Computed values

Compound	System	Functional	Remark	Activation barrier from the separately adsorbed reactants [eV]
the reaction SiH4* + Cl* → SiH3* + HCl* on Si/Ti-terminated Ti5Si3(0001)	-	r2SCAN+rVV10//rev-vdW-DF2	the same calculation in rev-vdW-DF2 missed its lab check; run without spin, with rev-vdW-DF2's change with spin added; the program warned about an electronic state	3.33
the reaction cymene* + O* → cyclo[C(C(CH3)2)CHCHC(CH3)CHCH]* + OH* on Ru(10-11)	cymene: p-cymene	rev-vdW-DF2	this method missed its lab check; the barrier may be too low, as DFT didn't follow the whole path	1.28
the reaction RhCl3* + H* → RhCl2* + HCl* on Rh(111)	-	r2SCAN+rVV10//rev-vdW-DF2	the same calculation in rev-vdW-DF2 missed its lab check; only an estimate, as no saddle converged; the slab's lower magnetic state isn't used	1.43
surface reaction MoCl₂(ads) + H(ads) → MoCl(ads) + HCl(ads) on Mo(110)	-	RPBE//rev-vdW-DF2	probably too high; only an estimate, as no saddle converged	2.43
Me-amd* + CH₃OH* → HMe-amd* + CH₃O* on the Ir(111) surface	HMe-amd: N,N'-dimethylacetamidine, Me-amd: N,N'-dimethylacetamidinate	optB88-vdW//rev-vdW-DF2	the same calculation in rev-vdW-DF2 missed its lab check; the top lies below the separated reactants or products	0.34
surface reaction TiCl₄_ads + H_ads → TiCl₃_ads + HCl_ads on Si-terminated C54-TiSi₂(111)	-	RPBE//rev-vdW-DF2	-	0.98
surface reaction CH₃CN(ads) + O(ads) → CH₂CN(ads) + OH(ads) on Cu(111)	-	rev-vdW-DF2	this method missed its lab check; a lower minimum lies just before the saddle	0.25
the reaction WHCl5* + H* → WCl5* + H2* on W(110)	-	rev-vdW-DF2	this method missed its lab check; a pose with a barely broken bond is lower; only an estimate, as no saddle converged	1.59
reaction MoH2Cp2* + H* → MoH2(Cp)* + CpH* on Si-terminated hexagonal MoSi2(10-11)	-	r2SCAN+rVV10//rev-vdW-DF2	the same calculation in rev-vdW-DF2 missed its lab check; DFT didn't follow the whole path	1.32
*Al(N(CH₃)₂)3 + *Ti(CH₃)Cl₃ → *Al(N(CH₃)₂)3Cl + *Ti(CH₃)Cl₂ step over the Al-terminated γ-TiAl (110) facet	-	r2SCAN+rVV10//rev-vdW-DF2	the same calculation in rev-vdW-DF2 missed its lab check; the slab's lower magnetic state isn't used	1.28
step in which surface-bound Al(N(CH₃)₂)3 and RhCl(PF₃)₂ react to leave Al(N(CH₃)₂)3Cl and Rh(PF₃)₂ bound to the (110) face of RhAl terminated by aluminum and rhodium	-	RPBE//rev-vdW-DF2	the saddle is only one stage's, and another may be higher; a much lower path may exist; DFT didn't follow the whole path	2.74
the reaction SiCH3* + H* → CH4* + Si* on Co/Si-terminated CoSi(100)	-	optB88-vdW//rev-vdW-DF2	the same calculation in rev-vdW-DF2 missed its lab check	1.68